bare Ge(100) in the p(2×2) buckled-dimer reconstruction, surface Ge atom (bonded to 3 Ge, and to Si of the adsorbate; 0.5 Å below the adsorbate-free surface's top heavy atom) beside reacted SiHCl3 (split into Cl2HSi (on Ge) and Cl (on Ge)), coverage 0.78 × 10¹⁴ cm⁻² by r2SCAN on r2SCAN+rVV10 geometries (remark: other products may be lower) → ground-state partial charge on Ge from Bader analysis -0.08 e, Bader charge on core-ionised Ge, counting the hole's positive charge -0.59 e